DFT results

| Formula | Case | Method | Remark | Result |
|---|---|---|---|---|
| amorphous phase of InGaZnO$_{4}$ (3 K/ps quench) | O atom (bonded to 1 In, 1 Ga and 2 Zn; 3.44 Å from the defect) at an O vacancy (charge +2; the missing O was bonded to 2 Ga and 1 Zn; nearest metals Ga at 1.9 Å, Zn at 1.9 Å, Ga at 2.0 Å, Zn at 3.2 Å and Zn at 3.3 Å) | r2SCAN meta-GGA | such values missed their lab check; a learned potential made the glass | quadrupole coupling C_Q of ¹⁷O 2.69 MHz; field-gradient asymmetry η 0.89 |
| amorphous InZnO_x (In/Zn = 1/3) | O atom (bonded to 2 In and 1 Zn; to 3 In and 1 Zn without the defect; 1.55 Å from the defect) at interstitial H (charge +1; as a hydroxyl; nearest metals Zn at 2.4 Å, Zn at 2.5 Å, Zn at 2.5 Å, Zn at 2.5 Å and In at 2.6 Å) | HSE06 on r2SCAN geometries | such values missed their lab check; a learned potential made the glass | quadrupole coupling C_Q of ¹⁷O 3.56 MHz |
| a-InGaZnO (In:Ga:Zn = 1:3:2) | O atom (bonded to 1 In, 1 Ga and 2 Zn at 1.79 to 2.41 Å), quenched structure 5, no defects | r2SCAN with semicore states | such values missed their lab check; a learned potential made the glass | quadrupole coupling C_Q of ¹⁷O -3.42 MHz |
| a-InGaZnO (In:Ga:Zn = 1:3:6) | O atom (neighbours Ga at 1.82 Å (which has 4 O), Ga at 1.88 Å (3 O), Zn at 1.94 Å (4 O); 2.79 Å from the defect) at an O vacancy holding one H (charge +1; as H on metal; the missing O was bonded to 2 Ga and 2 Zn; nearest metals Ga at 1.8 Å, Ga at 2.3 Å, Zn at 2.3 Å, Zn at 2.5 Å and Zn at 3.2 Å) | LAK on r2SCAN geometries | such values missed their lab check; a learned potential made the glass | quadrupole coupling C_Q of ¹⁷O 4.77 MHz; field-gradient asymmetry η 0.65 |
| a-InGaZnO (In:Ga:Zn = 2:2:1) | O atom (bonded to 3 Ga; 2.66 Å from the defect) at interstitial H (charge +1; as a hydroxyl; nearest metals Ga at 2.3 Å, Ga at 2.5 Å, Ga at 2.5 Å, In at 2.6 Å and Zn at 3.0 Å) | r2SCAN meta-GGA | such values missed their lab check; a learned potential made the glass | quadrupole coupling C_Q of ¹⁷O 5.51 MHz; field-gradient asymmetry η 0.44 |
| amorphous InGaO_x (In/Ga = 1/1) | O atom (bonded to 2 In and 1 Ga; to 3 In and 1 Ga without the defect; 1.78 Å from the defect) at interstitial H (charge +1; as a hydroxyl; nearest metals In at 2.7 Å, In at 2.7 Å, In at 2.7 Å, Ga at 3.0 Å and In at 3.3 Å) | r2SCAN meta-GGA | such values missed their lab check; a learned potential made the glass | quadrupole coupling C_Q of ¹⁷O 3.70 MHz; field-gradient asymmetry η 0.34 |
| amorphous form of Ga$_{2}$O$_{3}$ | O atom (bonded to 3 Ga; 3.80 Å from the defect) at an O vacancy (charge +2; the missing O was bonded to 3 Ga; nearest metals Ga at 2.4 Å, Ga at 2.4 Å, Ga at 3.0 Å, Ga at 3.2 Å and Ga at 3.5 Å) | HSE06 on r2SCAN geometries | such values missed their lab check; a learned potential made the glass; includes a lasting rearrangement of the glass | quadrupole coupling C_Q of ¹⁷O 5.73 MHz |
| amorphous In-Ga-Zn oxide (In:Ga:Zn = 3:1:2) | O atom (bonded to 3 In; 2.90 Å from the defect) at interstitial H (charge -1; as H on metal; nearest metals In at 1.7 Å, Ga at 2.9 Å, In at 3.0 Å, In at 3.4 Å and In at 3.4 Å) | r2SCAN meta-GGA | such values missed their lab check; a learned potential made the glass; usually not the lowest form at this charge | quadrupole coupling C_Q of ¹⁷O 3.88 MHz; field-gradient asymmetry η 0.86 |
| amorphous InGaO_x (In/Ga = 3/1) | O atom (bonded to 3 In and 1 Ga at 1.86 to 2.30 Å), quenched structure 2, no defects | HSE06 on r2SCAN geometries | such values missed their lab check; a learned potential made the glass | quadrupole coupling C_Q of ¹⁷O -2.02 MHz |
| amorphous InGaO_x (In/Ga = 1/5) | O atom (bonded to 1 In and 2 Ga at 1.82 to 2.22 Å), quenched structure 2, no defects | r2SCAN meta-GGA | such values missed their lab check; a learned potential made the glass | quadrupole coupling C_Q of ¹⁷O 5.17 MHz; field-gradient asymmetry η 0.27 |
| amorphous InZnO_x (In/Zn = 1/5) | O atom (bonded to 3 In at 2.08 to 2.17 Å), quenched structure 1, no defects | HSE06 on r2SCAN geometries | such values missed their lab check; a learned potential made the glass | quadrupole coupling C_Q of ¹⁷O 3.55 MHz |
| amorphous InGaO_x (In/Ga = 2/1) | O atom (bonded to 1 In and 2 Ga; 1.70 Å from the defect) at interstitial H (charge -1; as a hydroxyl; nearest metals Ga at 2.4 Å, In at 2.4 Å, Ga at 2.4 Å, In at 2.7 Å and Ga at 2.7 Å) | LAK on r2SCAN geometries | such values missed their lab check; a learned potential made the glass; the structure isn't a minimum in HSE06; metals trap two of the electrons, and in HSE06 such forms are almost never as stable as charge +1 | quadrupole coupling C_Q of ¹⁷O -3.59 MHz |
| amorphous GaZnO_x (Ga/Zn = 5/1) | O atom (bonded to 2 Ga and 2 Zn; 2.45 Å from the defect) at an O vacancy (charge +2; the missing O was bonded to 4 Ga; nearest metals Ga at 1.9 Å, Ga at 2.1 Å, Ga at 2.2 Å, Ga at 2.4 Å and Ga at 3.6 Å) | r2SCAN meta-GGA | such values missed their lab check; a learned potential made the glass | quadrupole coupling C_Q of ¹⁷O 3.80 MHz; field-gradient asymmetry η 0.81 |
| a-InGaZnO (In:Ga:Zn = 2:3:1) | O atom (bonded to 1 In, 2 Ga and 1 Zn; 3.45 Å from the defect) at interstitial H (charge -1; as H on metal; nearest metals Ga at 1.6 Å, In at 2.2 Å, Ga at 3.0 Å, Zn at 3.0 Å and Ga at 3.3 Å) | LAK on r2SCAN geometries | such values missed their lab check; a learned potential made the glass; usually not the lowest form at this charge; includes a lasting rearrangement of the glass | quadrupole coupling C_Q of ¹⁷O 3.88 MHz |
| amorphous form of In$_{2}$O$_{3}$ | O atom (bonded to 4 In at 2.08 to 2.21 Å), quenched structure 3, no defects | HSE06 on r2SCAN geometries | such values missed their lab check; a learned potential made the glass | quadrupole coupling C_Q of ¹⁷O -1.74 MHz |
| amorphous In-Ga-Zn oxide (In:Ga:Zn = 2:1:2) | O atom (bonded to 1 In, 1 Ga and 1 Zn; 3.34 Å from the defect) at an O vacancy holding two H (charge +2; as one H on metal and a hydroxyl; the missing O was bonded to 2 In, 1 Ga and 1 Zn; nearest metals Zn at 1.9 Å, In at 2.2 Å, Ga at 2.4 Å, In at 2.6 Å and Zn at 3.2 Å) | HSE06 on r2SCAN geometries | such values missed their lab check; a learned potential made the glass | quadrupole coupling C_Q of ¹⁷O 4.64 MHz |